Computed values

SevenNet-l3i5 (machine-learned potential) predicts that ordered K0.5Na0.5MgGe2O5F (space group #12) has a bulk modulus K of 42 GPa. PBEsol gives Mg2ScWS5O (space group P1) a bulk modulus K of 81 GPa. PET-OMat-S (machine-learned potential) predicts that Al3BN2Sb2 (space group #8) has a bulk modulus K of 89 GPa. r²SCAN+rVV10 predicts that Sn3S3Se2Te (space group #156) has a bulk modulus K of 32 GPa. MACE-MPA-0 (machine-learned potential) predicts that AgBa2KBr6 (space group #146) has a bulk modulus K of 19 GPa. r²SCAN gives t-HfO2 a bulk modulus K of 206 GPa. Experimentally, HfO2 (PbCl2 type, Pnma) has a bulk modulus of 340 GPa. PBEsol predicts that Y2CoRu3P4 (space group C222) has a bulk modulus K of 178 GPa. PET-OMAD-S (machine-learned potential) predicts that MgRbAsCl6 (space group #149) has a bulk modulus K of 17 GPa. PBEsol gives NbW4 (space group I4/mmm) a bulk modulus K of 292 GPa. MACE-MPA-0 (machine-learned potential) gives ZrTa2MoSi2 (space group Cm) a bulk modulus K of 211 GPa. PET-OMat-S (machine-learned potential) predicts that In3Cu2 (space group #164) has a bulk modulus K of 59 GPa. rVV10 predicts that MoSnS4 (space group #8) has a bulk modulus K of 36 GPa.